Simulation summary

180°-twisted PtS2 bilayer shifted halfway from AbC AcB to AbC BaC stacking, under a normal load of 8 GPa, stacking sequence read from the bottom, uppercase = anion by HSE06-D3(BJ) on r2SCAN+rVV10 geometries (remark: not checked against measurements; sensitive to the layer spacing, which this method didn't relax) → energy (enthalpy) measured from the AbC AcB registry 93.40 meV per unit cell
antiparallel-stacked bilayer PtSe2 (AbC CbA), under a normal load of 4 GPa, stacking sequence read from the bottom, uppercase = anion by DFT-LDA (remark: not checked against measurements) → energy (enthalpy) measured from the AbC AcB registry 410.75 meV per unit cell, interlayer spacing d (between the facing atomic planes) 3.255 Å
180°-twisted SnSe2 bilayer shifted halfway from AbC AcB to AbC BaC stacking, under a normal load of 1 GPa, stacking sequence read from the bottom, uppercase = anion by rev-vdW-DF2 (remark: not checked against measurements; sensitive to the choice of valence shells) → energy (enthalpy) measured from the AbC AcB registry 38.57 meV per unit cell, interlayer spacing d (between the facing atomic planes) 2.873 Å